Simulation summary

| formula | space group | system | functional | remark | result |
|---|---|---|---|---|---|
| Ga4InBSb6 | P3m1 | - | r2SCAN | - | E_f -0.03 eV per atom |
| MnV3Se8 | P-3m1 | - | vdW-DF-cx | doubtful: it includes the strain energy of another functional's geometry | E_f -0.62 eV per atom |
| Sn2Si3C3 | Pm | in the unit cell of Ge2Si3C3 | HSE06 | - | D(E) averaged from about 0.2 eV below to about 0.2 eV above EF 0.160 states/eV per atom |
| TaMoIrPt | Pmmm | - | PBEsol | without LO-TO splitting | highest-frequency Γ mode without LO–TO splitting 223 cm^-1 |
| hafnium zirconium platinum selenide (HfZrPtSe6) | P3m1 | -0.5% equibiaxial strain in (0001) | sX-LDA | - | atomic volume 22.7 Å3/atom |
| magnesium zirconium gold germanide (Mg2ZrAu4Ge) | P4/mmm | - | rVV10 | - | D(E) averaged from about 0.2 eV below to about 0.2 eV above EF 0.480 states/eV per atom |
| CsHF | C2/m | uniaxial [100] strain of -0.75% | vdW-DF3-opt1 | - | E(ε) − E(0) 0.182 meV atom⁻¹; uniaxial normal stress (compression negative) -0.340 GPa |
| Ag2Ga2S3Te | C2 | - | MACE-MPA-0 (machine-learned potential) | - | bulk modulus B0 47 GPa |
| W-Hg compound W8Hg | I4/mmm | uniaxial strain ∥ [001]: +3.6%, transverse dimensions constant | HSE06 | - | D(E) averaged from about 0.2 eV below to about 0.2 eV above EF 0.577 states/eV per atom; E(ε) − E(0) 29.68 meV atom⁻¹; uniaxial normal stress (compression negative) 15.72 GPa |
| Ag2ZnIn | Cmmm | - | r2SCAN | - | D(E) averaged from about 0.2 eV below to about 0.2 eV above EF 0.256 states/eV per atom; mean Fermi velocity ⟨vF⟩ 11.30 10⁵ m/s |
| Ca-Ag-Ga compound CaAg3Ga2 | Cmmm | -1% equibiaxial strain in (001) | rev-vdW-DF2 | - | calculated band gap 0.00 eV |
| calcium gallate | P21/m | - | r2SCAN | - | E_f -2.43 eV per atom |